Calculated properties

compound, space group, system, theory, result
tetragonal CdSnSb2, "I-42d, no. 122", "(110) surface, 9.2 Å thin film", SCAN+rVV10, valence band maximum below the vacuum level 4.72 eV
monoclinic La6PSb5, "C2/m, no. 12", -, DFT (PBEsol), average DOS within approximately ±0.4 eV of the Fermi level 0.225 states/eV per atom; modulus of rigidity (Hill average) 32.59 GPa; aggregate Young's modulus Y (VRH) 82.71 GPa; VRH Poisson's ratio 0.269; longitudinal sound speed in the polycrystalline material 4.046 km/s; polycrystalline transverse sound velocity 2.274 km/s
K2AcBiSe4, P2/m, "La substituting for Ac, 1 in 4", PET-OMat-S (machine-learned potential), substitution energy -0.10 eV
orthorhombic MnAl2, "Fddd, no. 70", "neutral Al monovacancy (V_Al), supercell size: 24 atoms, chemical potential limit: Al-rich", DFT (PBEsol), formation energy E_f 2.27 eV
hexagonal Sc3CoIn, "P6_3/mmc, no. 194", "(10-10) surface, 5.9 Å thin film", r2SCAN meta-GGA, surface formation energy 1.09 J/m²
tetragonal TmFe2Si2, "I4/mmm, no. 139", -, r2SCAN meta-GGA, average DOS within approximately ±0.2 eV of the Fermi level 1.350 states/eV per atom; spin polarisation near the Fermi level -71.98 %; maximum atom-resolved spin moment 1.724 μB
trigonal ordered Zr0.75Ti0.25As, "P3m1, no. 156", "(11-20) surface, 5.6 Å thin film", DFT (PBEsol), average DOS within approximately ±0.2 eV of the Fermi level 0.544 states/eV per atom
orthorhombic ordered Hf0.25Zr0.25Ti0.5Si2, "Pmm2, no. 25", "Sc dopant on a Zr site (Sc_Zr), 1 in every 4 substituted", HSE06 hybrid DFT, average DOS within approximately ±0.4 eV of the Fermi level 0.192 states/eV per atom
tetragonal Nd2Bi3SbO8I2, "I4mm, no. 107", -, HSE06 hybrid DFT, net magnetic moment μ 0.38 μ_B/atom
rhombohedral Al2Mo5, "R-3m, no. 166", -, HSEsol, mean atomic volume 15.1 Å^3/atom
HfS2Br2, -, atomically thin sheet, HSE06 hybrid DFT, theoretical largest gap near EF 2.750 eV; theoretical occupied-unoccupied gap 2.750 eV
monoclinic CoAu3Cu2Sn6, "C2/m, no. 12", "(100) surface, 19.4 Å thin film", HSE06 hybrid DFT, WF 4.68 eV